Simulation summary

With r²SCAN+D3(BJ), we obtain for Nb2O5 (P-1) (at 12 GPa) a directional harmonic mean hole mass ⟨1/m_h*⟩⁻¹ of 1.082 m0.
With HISS, we obtain for tetragonal Pd3FePt4 (P4/mmm) an electronic density of states near the Fermi level (within about 0.2 eV) of 0.481 states/eV per atom, a spin polarization near the Fermi level of 40.02 % and a maximum site-projected spin moment of 3.533 Bohr magnetons.
Calculations on tetragonal MgHfPtZn (P42/mmc) with r²SCAN+SOC yield an electronic density of states near the Fermi level (within about 0.4 eV) of 0.400 states/eV per atom.
Calculations on LaIrInGa4 (P4/mmm) with PBEsol yield an electronic density of states near the Fermi level (within about 0.2 eV) of 0.323 states/eV per atom.
Calculations on rhombohedral NiMoF6 (R-3) (+2.4% uniaxial strain along [0001]) with LDA+U yield a maximum site-projected spin moment of 1.696 Bohr magnetons.
Calculations on monoclinic Nb2Fe3Ni4 (C2/m) with PBEsol yield a heat of formation of -0.12 eV atom⁻¹.
Calculations on trigonal Na2Ta2Se3S (P3m1) with LDA yield an electron effective mass m* of 0.45 m0.
With HSE06, we obtain for tetragonal AgAsF4 (P4/mmm) a heat of formation of -1.55 eV atom⁻¹.
With PET-OMat-S (machine-learned potential), we obtain for cubic BiTlF6 (Fm-3m) (+2.4% uniaxial strain along [001]) an energy difference ΔE with respect to the unstrained lattice of 5.976 meV atom⁻¹ and a uniaxial normal stress (compression negative) of 3.461 GPa.
Calculations on hexagonal Fe2CoPd (P-6m2) with MACE-MPA-0 (machine-learned potential) yield a Hill-averaged shear modulus G_H of 42.53 GPa, an aggregate Young's modulus Y (VRH) of 116.8 GPa, a single-crystal elastic constant C11 of 228.2 GPa, a single-crystal elastic constant C12 of 149.3 GPa, a single-crystal elastic constant C13 of 89.77 GPa and a single-crystal elastic constant C33 of 268.5 GPa.
With r2SCAN, we obtain for tetragonal Ba4Bi2S (I4/mmm) an atomic volume of 45.0 Å³/atom.
With r²SCAN+D3(BJ), we obtain for monoclinic Cu2As2SeS (Pc) (on the lattice of Au2As2SeS) a computed E_gap of 0.00 eV.